When Ag5PTe2Se4 (Amm2) is calculated with r2SCAN+rVV10, the Bader volume averaged over Ag sites is 21.4 Å^3, the Bader volume averaged over P sites is 15.5 Å^3, the Bader volume averaged over Te sites is 31.4 Å^3 and the Bader volume averaged over Se sites is 27.3 Å^3. We ran DFT-r2SCAN on Pr4O4Se3 (Amm2) and found that its Bader volume averaged over Pr sites is 18.6 Å^3, its Bader volume averaged over O sites is 14.7 Å^3 and its Bader volume averaged over Se sites is 31.3 Å^3. We ran r2SCAN+rVV10 on Li3LuI6 (C2) and found that its Bader volume averaged over Li sites is 4.2 Å^3, its Bader volume averaged over Lu sites is 15.1 Å^3 and its Bader volume averaged over I sites is 49.0 Å^3. We ran DFT-r2SCAN on W2Mn3Co (R-3m) and found that its Bader volume averaged over W sites is 16.2 Å^3, its Bader volume averaged over Mn sites is 10.8 Å^3 and its Bader volume averaged over Co sites is 11.8 Å^3. We ran r2SCAN+rVV10 on HgGaPaBr6 (P-31c) and found that its Bader volume averaged over Hg sites is 40.9 Å^3, its Bader volume averaged over Ga sites is 23.4 Å^3, its Bader volume averaged over Pa sites is 19.3 Å^3 and its Bader volume averaged over Br sites is 40.5 Å^3. We ran DFT-r2SCAN on Sc2VCo3 (P63/mmc) and found that its Bader volume averaged over Sc sites is 10.6 Å^3, its Bader volume averaged over V sites is 12.4 Å^3 and its Bader volume averaged over Co sites is 16.4 Å^3. We ran DFT-r2SCAN on MgPt4Ge2 (P42/mnm) and found that its Bader volume averaged over Mg sites is 6.6 Å^3, its Bader volume averaged over Pt sites is 21.1 Å^3 and its Bader volume averaged over Ge sites is 13.5 Å^3. We ran r2SCAN+U on SrLa3Co2Ti2O12 (C222) and found that its Bader volume averaged over Sr sites is 15.6 Å^3, its Bader volume averaged over La sites is 17.6 Å^3, its Bader volume averaged over Co sites is 7.8 Å^3, its Bader volume averaged over Ti sites is 6.5 Å^3 and its Bader volume averaged over O sites is 12.0 Å^3. When FeNiRh (I4mm) is calculated with DFT-r2SCAN, the Bader volume averaged over Fe sites is 10.1 Å^3, the Bader volume averaged over Ni sites is 11.6 Å^3 and the Bader volume averaged over Rh sites is 15.8 Å^3. When NbPt3Zn2 (P4/mmm) is calculated with DFT-r2SCAN, the Bader volume averaged over Nb sites is 12.9 Å^3, the Bader volume averaged over Pt sites is 18.5 Å^3 and the Bader volume averaged over Zn sites is 10.3 Å^3. When Hf6IrAl2 (P-62m) is calculated with DFT-r2SCAN, the Bader volume averaged over Hf sites is 17.9 Å^3, the Bader volume averaged over Ir sites is 26.6 Å^3 and the Bader volume averaged over Al sites is 23.2 Å^3. We ran DFT-r2SCAN on Y2Mg3Pd2 (C2/m) and found that its Bader volume averaged over Y sites is 18.5 Å^3, its Bader volume averaged over Mg sites is 10.7 Å^3 and its Bader volume averaged over Pd sites is 40.9 Å^3. When MgRu4Sn3 (I4/mmm) is calculated with DFT-r2SCAN, the Bader volume averaged over Mg sites is 5.1 Å^3, the Bader volume averaged over Ru sites is 18.9 Å^3 and the Bader volume averaged over Sn sites is 15.6 Å^3. When LaAg(CO3)2 (C2/c) is calculated with DFT-r2SCAN, the Bader volume averaged over Ag sites is 22.5 Å^3, the Bader volume averaged over La sites is 18.4 Å^3, the Bader volume averaged over C sites is 3.1 Å^3 and the Bader volume averaged over O sites is 15.0 Å^3. We ran r2SCAN+rVV10 on NaPb2ScCl8 (P2/m) and found that its Bader volume averaged over Na sites is 9.6 Å^3, its Bader volume averaged over Pb sites is 24.1 Å^3, its Bader volume averaged over Sc sites is 9.7 Å^3 and its Bader volume averaged over Cl sites is 33.1 Å^3. When BaIr2In2 (I4/mmm) is calculated with DFT-r2SCAN, the Bader volume averaged over Ba sites is 24.6 Å^3, the Bader volume averaged over Ir sites is 26.6 Å^3 and the Bader volume averaged over In sites is 19.8 Å^3.